[DFT-PBEsol] Al1 La2 Pt1 (R3m), (11-20) face, film 6.8 angstroms in thickness: density of states N(E) averaged over approximately EF ± 0.2 eV = 1.076 states/eV per atom
[r²SCAN+rVV10] Cl2 Mn1 N2 (C2/m), neutral point defect Cl(N), supercell of 35 atoms (remark: not the ground state): cell spin magnetic moment = 37 μ_B, highest spin magnetic moment among all atomic sites = 4.572 μ_B
[rMS-RPBEl] Al4 Ca2 Ge1 Pd2 Si1 (Amm2): formation energy = -0.68 eV/atom
[hybrid DFT (HSE06)] S3 Sc2 (C2/c): formation energy = -2.15 eV/atom; vs experiment: S3 Sc2 (Fddd): formation enthalpy = -1171.5 kJ/mol (298 K)
[DFT-PBEsol] As4 Ga5 N1 (Imm2), neutral point defect V(Ga) (next to 1 N), supercell of 30 atoms: density of states N(E) averaged over approximately EF ± 0.4 eV = 0.271 states/eV per atom
[DFT-PBEsol] Ga1 Se4 Y5 (I4/m): mean atomic volume = 23.5 Å³/atom
[DFT-PBEsol] stannite Cu2HgSnSe4, point defect Hf(Cu), 1 out of 8: ΔE_sub = -0.30 eV
[HSEsol+SOC] Bi2 Hg1 Sn2 (P4/mbm): theoretical band-gap energy = 0.00 eV